{"formula": "reaction Ir(MeCp)(cod)* + H* → Ir(cod)* + MeCpH* on Ir(211)", "case": "MeCpH: 1-methylcyclopentadiene, cod: 1,5-cyclooctadiene", "xc": "optB88-vdW//rev-vdW-DF2", "remark": "this method puts whole depositions too far uphill", "energy of reaction with all species adsorbed separately [eV]": -1.37}
{"formula": "amorphous HfO2 with 6.7 OH per nm²", "case": "reaction Hf(NMe2)4 → HfC8H24N4(H)* (in which the surface's O-H bond parts, with what it took from the surface in brackets; Hf(NMe2)4 = tetrakis(dimethylamido)hafnium) at a full inhibitor layer of ethanol (bound by EtOH + OH* → C2H5O* + H2O; 5.9 per nm²), less one molecule per cell,, 1.19 nm² cell", "xc": "ωB97M-V//r2SCAN+rVV10", "remark": "not checked against measurements; a product has no bond to the surface, and might desorb; one patch of a glass that a learned potential made", "reaction energy from the separated reactants to the adsorbed products [eV]": -0.27}
{"formula": "hydrogen transfer from adsorbed SiH3N(CH3)2 to the Si-terminated TiSi(210) surface (b < c < a setting) to form adsorbed SiH2N(CH3)2", "xc": "RPBE//rev-vdW-DF2", "remark": "not checked against measurements", "energy of reaction with all species adsorbed separately [eV]": -0.18}
{"formula": "loss of the last ligand from Al(N(CH3)2)* to form Al* and N(CH3)2* on Mo(110)", "xc": "rev-vdW-DF2", "remark": "this method puts whole depositions too far uphill", "energy of reaction with all species adsorbed separately [eV]": -0.15}
{"formula": "acac(ads) + NH3(ads) → Hacac(ads) + NH2(ads) on Ru(10-11)", "case": "Hacac: acetylacetone (enol), acac: acetylacetonate", "xc": "rev-vdW-DF2", "remark": "not checked against measurements", "energy of reaction with all species adsorbed separately [eV]": 0.40}
{"formula": "MoO(NH)(OH)* dissociation to MoO(OH)* + NH* on β-Mo2N(001) (Mo/N termination)", "xc": "optB88-vdW//rev-vdW-DF2", "remark": "this method puts whole depositions too far uphill", "energy of reaction with all species adsorbed separately [eV]": -0.45}
{"formula": "the reaction CH3C(CH3)NCH* → CH3C(CH2)NCH* + H* on Si-terminated CoSi2(111)", "xc": "rev-vdW-DF2", "remark": "not checked against measurements", "energy of reaction with all species adsorbed separately [eV]": 0.33}
{"formula": "otherwise H-terminated Si(001)-(2×1) with nonrebonded SB steps", "case": "reaction Br* + H* → HBr(g) (recombinative desorption) at two neighbouring atoms of a step's edge (Si-Br and Si-H), 4.73 nm² supercell", "xc": "r2SCAN+rVV10", "remark": "not checked against measurements; its electronic state is in doubt", "energy of reaction to the separated products [eV]": 3.15}
{"formula": "splitting of chemisorbed CH2CCH into adsorbed CHCCH and a hydrogen adatom on Al-terminated RuAl(100)", "xc": "optB88-vdW//rev-vdW-DF2", "remark": "not checked against measurements", "energy of reaction with all species adsorbed separately [eV]": 0.48}
{"formula": "SiCl3CH3* -> SiCl2CH3* + Cl* on PtSi(011) with Si termination, in the b < a < c setting", "xc": "RPBE//rev-vdW-DF2", "remark": "not checked against measurements", "energy of reaction with all species adsorbed separately [eV]": -1.22}
{"formula": "SiH2I2* → SiH2I* + I* on the Si-terminated tetragonal MoSi2(112) surface", "xc": "r2SCAN+rVV10//rev-vdW-DF2", "remark": "not checked against measurements", "energy of reaction with all species adsorbed separately [eV]": -1.47}
{"formula": "unmodified (10-10) surface of B4-type (wurtzite) ZnO", "case": "ligand transfer O* + PCl3 → O-PCl2* + Cl*, which hands Cl to a top Zn atom (originally bonded to 3 O), 1.34 nm² supercell", "xc": "RPBE//r2SCAN+rVV10", "remark": "not checked against measurements", "reaction energy from the separated reactants to the product [eV]": -1.59}
{"formula": "Ti(NH2)I2(ads) → Ti(NH)I2(ads) + H(ads) on TiN(100) with mixed N/Ti termination", "xc": "r2SCAN+rVV10//rev-vdW-DF2", "remark": "this method puts whole depositions too far uphill", "energy of reaction with all species adsorbed separately [eV]": 0.31}
{"formula": "otherwise H-covered Si(001)-2×1, with its top layer of Ge", "case": "reaction C(CH3)3* → H* + CH2C(CH3)2(g) (β-hydride elimination; the group's β H atom goes to the Ge atom that bore the alkyl) at the two atoms of one dimer (Ge-C(CH3)3 and Ge-H), 2.36 nm² cell", "xc": "rev-vdW-DF2//r2SCAN+rVV10", "remark": "not checked against measurements", "energy of reaction to the separated products [eV]": 1.19}
{"formula": "amorphous SiO2 at a free-OH density of 1.4 nm⁻²", "case": "ligand transfer O* + SF4 → O-SF3* + F*, which hands F to a top Si atom (originally bonded to 4 O), 1.45 nm² supercell", "xc": "rev-vdW-DF2//r2SCAN+rVV10", "remark": "not checked against measurements; one patch of a glass that a learned potential made; other bonds change too; the site is in a strained three-membered ring; the surface is metastable, as it has a lower form", "reaction energy from the separated reactants to the product [eV]": -1.48}
{"formula": "cyclo[C(CHCH)CCHCHCH]_ad + O_ad → cyclo[C(CHC)CCHCHCH]_ad + OH_ad on the (211) surface of Rh", "xc": "optB88-vdW//rev-vdW-DF2", "remark": "not checked against measurements", "energy of reaction with all species adsorbed separately [eV]": -0.15}